{"compound": "CdCu4O5", "space_group": "I-4m2, #119", "method": "mTASK", "density of states within about 0.2 eV of the Fermi level [states/eV per atom]": 0.927}
{"compound": "AgInTeSe", "space_group": "P1, #1", "method": "BEEF-vdW", "density of states within about 0.4 eV of the Fermi level [states/eV per atom]": 0.397, "energy of mixing from AgInSe2 and AgInTe2 in the R-3m structure [meV/atom]": 7.810}